Computed values

formula & symmetry & functional & modulus of elasticity in shear [GPa] & Young's modulus (Y) [GPa] \\
\hline
CdZn3Sb2Te3 & P2221 & r2SCAN+rVV10 & 20 & 52 \\
LaScGe & P4/nmm & r2SCAN meta-GGA & 38 & 95 \\
D019 ZrNi3 & P63/mmc, no. 194 & r2SCAN meta-GGA & 78 & 205 \\
Rb2Na2Sn2Sb2BrCl & R3m, no. 160 & r2SCAN meta-GGA & 12 & 31 \\
Hf2Zr3B10 & P6/mmm, no. 191 & r2SCAN meta-GGA & 245 & 553 \\
BiInS & C2/m, no. 12 & r2SCAN+rVV10 & 10 & 25 \\
MgPtGe & F-43m & r2SCAN meta-GGA & 30 & 82 \\
TiP-type hafnium phosphide & - & r2SCAN meta-GGA & 90 & 227 \\
Ni5O8 & P63mc, no. 186 & r2SCAN+U & 36 & 100 \\
IrZnAs & C2/m & r2SCAN meta-GGA & 47 & 127 \\
HgZnSnTe4 & P-421m, no. 113 & r2SCAN+rVV10 & 16 & 40 \\
Co5Pt2 & C2/m, no. 12 & r2SCAN meta-GGA & 82 & 219 \\
Ni2(AsO4)Cl & I41/amd, no. 141 & r2SCAN+U & 54 & 143 \\
CuAl4Sb3Te2 & I-4m2, no. 119 & r2SCAN meta-GGA & 30 & 76 \\
NaLiSn2Br3Cl3 & R3, no. 146 & r2SCAN+rVV10 & 5 & 13 \\
FeSb2C6O6F12 & P4/mnc, no. 128 & r2SCAN+U+rVV10 & 8 & 20 \\
Ra4Ba2Hf5TiO18 & P-3m1, no. 164 & r2SCAN meta-GGA & 108 & 267 \\
Cu3Zn2Ga & P4/mmm, no. 123 & r2SCAN meta-GGA & 35 & 96 \\
InGeSe & R-3m, no. 166 & r2SCAN+rVV10 & 20 & 51 \\
Be4GeSiSe4 & R3m, no. 160 & r2SCAN meta-GGA & 55 & 134 \\
Cu2MnSnO4 & P2/m, no. 10 & r2SCAN+U & 42 & 114 \\
Zr2MoTc & Fm-3m, no. 225 & GGA-PBEsol & 44 & 121 \\
WC-type osmium monoboride & - & r2SCAN meta-GGA & 233 & 579 \\
Er2GaSi & Pmc21 & r2SCAN+rVV10 & 66 & 159 \\
schafarzikite-type zinc antimonite & - & r2SCAN+rVV10 & 17 & 46 \\
La4In3 & R-3, no. 148 & r2SCAN meta-GGA & 17 & 46 \\
Ga4GeAs3 & P-43m, no. 215 & r2SCAN meta-GGA & 23 & 62 \\
Ti3Se4 & P63/m, no. 176 & r2SCAN meta-GGA & 41 & 99 \\
Na4Cd3V3O12Cl & P-43n, no. 218 & r2SCAN meta-GGA & 10 & 27 \\
CaIn4Se7 & C2, no. 5 & r2SCAN meta-GGA & 9 & 25 \\
TlAgS & Pbca, no. 61 & r2SCAN meta-GGA & 10 & 27 \\
PHF4 (tetrafluorophosphorane) & Fmm2, no. 42 & r2SCAN+rVV10 & 6 & 15 \\